First-principles data

At the r²SCAN level, Os replacing Si (Os(Si)) in alpha-quartz SiO2 (P3_221, No. 154) (total magnetization (μB): 2 for q = +2, 1 for q = +1) (remark: the spin is unsure; such values missed their lab check) shows an accepting-mode phonon energy ħΩ for charge state +2, along the +2/+1 configuration coordinate of 23 meV, a relaxation energy in charge state +1, from the equilibrium geometry of charge state +2 of 1.35 eV, a HR factor, q = +1, starting at the q = +2 geometry of 37, an accepting-mode phonon energy ħΩ for charge state +1, along the +2/+1 configuration coordinate of 29 meV and an emission FWHM at 0 K for electron capture in charge state +2 of 0.58 eV.
According to DD-r2SCAN, Ga replacing Hf (Ga(Hf)) in monoclinic HfZrO4 (Pc, No. 7) (total magnetization (μB): 1 for q = 0, 0 for q = -1) (remark: the same atoms are lower as another defect; such values missed their lab check) has an accepting-mode phonon energy ħΩ for charge state 0, along the 0/-1 configuration coordinate of 29 meV, a relaxation energy in charge state -1, from the equilibrium geometry of charge state 0 of 1.46 eV, a HR factor, q = -1, starting at the q = 0 geometry of 40, an accepting-mode phonon energy ħΩ for charge state -1, along the 0/-1 configuration coordinate of 32 meV and an emission FWHM at 0 K for electron capture in charge state 0 of 0.56 eV.
According to HSE, Sc on Hf's site in monoclinic HfO2 (P21/c) (net spin 2 μB at charge +1 and 1 μB at charge 0) (remark: the same atoms are lower as another defect; such values missed their lab check) has an accepting-mode phonon energy ħΩ for charge state +1, along the +1/0 configuration coordinate of 28 meV, a relaxation energy in charge state 0, from the equilibrium geometry of charge state +1 of 1.16 eV, a HR factor, q = 0, starting at the q = +1 geometry of 32, an accepting-mode phonon energy ħΩ for charge state 0, along the +1/0 configuration coordinate of 30 meV and an emission FWHM at 0 K for electron capture in charge state +1 of 0.46 eV.
At the r²SCAN level, N on Si's site in beta-Si3N4 (P63/m) (net spin 1 μB at charge +2 and 0 μB at charge +1) (remark: a lower electronic state was found; one vibration describes it poorly; one charge would lose its carrier to a band; such values missed their lab check) shows an accepting-mode phonon energy ħΩ for charge state +2, along the +2/+1 configuration coordinate of 42 meV, a HR factor, q = +1, starting at the q = +2 geometry of 17, an accepting-mode phonon energy ħΩ for charge state +1, along the +2/+1 configuration coordinate of 53 meV and an emission FWHM at 0 K for electron capture in charge state +2 of 0.41 eV.
According to r²SCAN, the vacancy-H pair (V(O)–H(i)) in zincite (ZnO) (total spin moment of 1 μB in the +2 charge state and 0 μB in the +1 charge state, with a metastable structure in the +1 charge state) (remark: one charge is never the lowest (negative U); the pair isn't bound at some charges; one charge would lose its carrier to a band; such values missed their lab check) has an accepting-mode phonon energy ħΩ for charge state +2, along the +2/+1 configuration coordinate of 12 meV, a relaxation energy in charge state +1, from the equilibrium geometry of charge state +2 of 1.00 eV, a HR factor, q = +1, starting at the q = +2 geometry of 48 and an accepting-mode phonon energy ħΩ for charge state +1, along the +2/+1 configuration coordinate of 17 meV.
At the HSE level, the vacancy-H pair (V(O)–H(i)) in monoclinic Ga2O3 (O site, CN = 3 (Ga), d_avg = 1.91 Å, M = 1 μB (q = +2), 0 μB (q = +1), metastable at q = +2) (remark: one charge is never the lowest (negative U); the pair isn't bound at some charges; such values missed their lab check) shows an accepting-mode phonon energy ħΩ for charge state +2, along the +2/+1 configuration coordinate of 35 meV, a relaxation energy in charge state +1, from the equilibrium geometry of charge state +2 of 1.45 eV, a HR factor, q = +1, starting at the q = +2 geometry of 34, an accepting-mode phonon energy ħΩ for charge state +1, along the +2/+1 configuration coordinate of 38 meV and an emission FWHM at 0 K for electron capture in charge state +2 of 0.68 eV.
At the r²SCAN level, S replacing O (S(O)) in monoclinic InGaZnO4 (P2/m, No. 10) (ordered cation arrangement, at the O site with 2 Ga and 2 Zn nearest neighbours, mean distance 2.03 Å, net magnetization 1 μB in charge state +1 and 0 μB in charge state 0, metastable structure in charge state 0) (remark: one charge is never the lowest (negative U); such values missed their lab check) shows an accepting-mode phonon energy ħΩ for charge state +1, along the +1/0 configuration coordinate of 25 meV, a relaxation energy in charge state 0, from the equilibrium geometry of charge state +1 of 0.55 eV, a HR factor, q = 0, starting at the q = +1 geometry of 14, an accepting-mode phonon energy ħΩ for charge state 0, along the +1/0 configuration coordinate of 28 meV and an emission FWHM at 0 K for electron capture in charge state +1 of 0.39 eV.